Computed values

GW (G₀W₀@HSE06) predicts that scheelite SrWO4 (I41/a) (+4.5% shear strain between [001] and [100]) has a theoretical band gap of 7.11 eV.